Calculated properties

Ti₈Mo₉Al₄₇ (space group No. 47)
functional: r2SCAN
remark: the magnetic order is undecided
largest atomic moment: 0.56 μB
magnetisation: 0.02 T
size of the spin polarisation at Fermi level: 3 %
lead of parallel spins over the best other order: 2 meV per magnetic atom

Cr₈AlGe₂C₄ (space group No. 187)
functional: r2SCAN
largest atomic moment: 2.12 μB
magnetisation: 0.15 T
size of the spin polarisation at Fermi level: 25 %

Fe₆Sn₂₃ (space group No. 225)
functional: r2SCAN
largest atomic moment: 2.50 μB
magnetisation: 0.00 T
size of the spin polarisation at Fermi level: 0.00 %
lead of parallel spins over the best other order: -49 meV per magnetic atom

Na₂LiTi₃As₃ (space group No. 193)
functional: r2SCAN
largest atomic moment: 1.14 μB
magnetisation: 0.00 T
size of the spin polarisation at Fermi level: 0.00 %
lead of parallel spins over the best other order: -6 meV per magnetic atom

Pb7MoS24 (space group Pm)
functional: r2SCAN+rVV10
remark: the magnetic order is undecided
largest atomic moment: 1.19 μB
magnetisation: 0.03 T
lead of parallel spins over the best other order: -4 meV per magnetic atom

YCu₇O₁₂ (space group No. 204)
functional: r2SCAN
largest atomic moment: 0.76 μB
magnetisation: 0.00 T
lead of parallel spins over the best other order: -101 meV per magnetic atom

Fe₃Ni₂₀B₆ (space group No. 225)
functional: r2SCAN
largest atomic moment: 3.38 μB
magnetisation: 0.61 T
size of the spin polarisation at Fermi level: 16 %
lead of parallel spins over the best other order: 17 meV per magnetic atom

GdSb₈(BF₄)₇F₃₆ (space group No. 6)
functional: r2SCAN+rVV10
remark: the magnetic order is undecided
largest atomic moment: 6.76 μB
magnetisation: 0.08 T
lead of parallel spins over the best other order: 0.0 meV per magnetic atom